Simulation summary

O on N's site near the interface of Al2O3 on GaN(0001), 0.9 Å into the GaN from interface 1, the Ga face, (0001), of GaN against Al2O3
functional: TASK
remark: one site in one model; the same calculation in HSE06 missed its lab check
transition level above valence band of GaN (+1/-1): 2.92 eV

O vacancy with added NH near the interface of SiO2 on the polar faces of GaN, 0.7 Å into the amorphous SiO2 from interface 1, the Ga face, (0001), of GaN against SiO2
functional: r2SCAN
remark: one site in one model; one charge is only metastable; the same calculation in HSE06 missed its lab check
transition level above valence band of GaN (+2/+1): -0.72 eV
transition level above valence band of GaN (+1/0): -0.30 eV